When W substituting for Ni at the Σ5 (310)[001] symmetric tilt grain boundary in fluorite NiSi2 (most stable site, one solute atom per 0.92 nm²) is calculated with DFT (r2SCAN), the shortest W–Si interatomic distance involving the solute is 2.47 Å, the shortest W–Ni interatomic distance involving the solute is 2.75 Å, the Bader charge of the W solute is 0.38 e, the Hirshfeld spin moment of the W solute is 0.00 μ_B and the Voronoi cell volume of the W solute is 13.1 Å³. When O interstitial in amorphous Ga-Zn-O (Ga:Zn = 5:1) (EF at the CBM, referenced to ½O2) is calculated with hybrid DFT (HSE06) (remark: a learned potential made the glass; not checked against measurements, and a related check on crystals missed), the standard deviation of the formation energy over sites, charge state 0 is 0.24 eV and the standard deviation of the formation energy over sites, charge state -2 is 0.38 eV. We ran ωB97M-V/SMD//B3LYP-D4 on neutral Si–O bond hydrolysis in Si(OH)F2–OSiH3 (SiO2 cluster model) in water (1 extra explicit H2O, pure water with no added etchant, stepwise via adduct) (remark: this method missed its lab check) and found that its electronic energy of the entrance-channel complex relative to the separated-reactant asymptote is -31.7 kJ/mol, its relative electronic energy of TS1 (Si–O bond forming, separated reactants = 0) is -17.2 kJ/mol, its Eel(INT1, adduct) − Eel(separated reactants) is -25.3 kJ/mol, its TS2 electronic energy (H transfer, vs. free reactants) is 10.7 kJ/mol, its electronic energy of the second intermediate (adduct) relative to the isolated reactants is 4.1 kJ/mol and its electronic energy of TS3 (H transfer) relative to the separated reactants is 3.7 kJ/mol. We ran optB88-vdW//rev-vdW-DF2 on adsorbed CH2CH2OH on Ru(0001) bearing 1.3 preadsorbed 2,3-dimethylbutadiene (dmbd) molecules per nm² (1.59 nm² cell, dmbd: 2,3-dimethylbutadiene) (remark: the same calculation in rev-vdW-DF2 missed its lab check on clean surfaces) and found that its reaction energy to form it from the gases CH4, H2O and H2 is 1.35 eV.